Calculated properties

Formula; Space group; System; Functional; Remark; Result; expt.
AlBiSe3; R3c, #161; -; DFT (PBE); without LO-TO splitting; highest zone-center phonon frequency 274 cm⁻¹; -
ordered Sn0.5Ge0.5Se0.5Te0.5; Pm, #6; +5.4% shear deformation between [100] and [010]; GLLB-SC; -; mean electron effective mass 0.26 electron masses; -
B6P; R-3m, #166; +1% strain applied along the [0001] axis; HSE06 hybrid DFT; -; calculated smallest direct gap 3.508 eV; -
SnZrPb2O6; I4mm, #107; -; WC; doubtful: it includes the strain energy of another functional's geometry; formation energy -2.01 eV per atom; -
ordered Sc0.6Ga0.4N; C2/m, #12; -1.5% biaxial strain parallel to (001); DFT (PBEsol); doubtful; mean electron effective mass 0.41 electron masses; -
MoN; P63/mmc; -; r2SCAN+D3(BJ); -; density of states within about 0.2 eV of the Fermi level 0.355 states/eV per atom; -
MnYS3; P6_3/mmc, #194; -; DFT (PBE); doubtful; "density of states within about 0.2 eV of the Fermi level 0.154 states/eV per atom; spin polarisation near the Fermi level 81.23 %; largest spin moment on one atom 3.518 μB"; -
In2AuSb2; Aea2, #41; -; PBEsol+D3(BJ); doubtful; density of states within about 0.2 eV of the Fermi level 0.443 states/eV per atom; -
SnSSe; -; 2D sheet; DFT (PBE); -; ionization potential 6.19 eV; -
AlGa5P6; Cm, #8; uniaxial strain ∥ [010]: -3%, transverse dimensions constant; HSE06@PBE; -; calculated band gap 2.05 eV; -
Nb2VZrHfN5; Imm2, #44; -; SevenNet-l3i5 (machine-learned potential); without LO-TO splitting; highest zone-center phonon frequency 577 cm⁻¹; -
rock-salt CaS; Fm-3m; at 3 GPa; PBE+D3; -; calculated band gap 2.25 eV; CaS (Fm-3m) at ambient pressure: band gap 4.41 eV